Computed values

[r2SCAN+rVV10] LaNiGe2 [Cmcm]: E_f = -0.83 eV/atom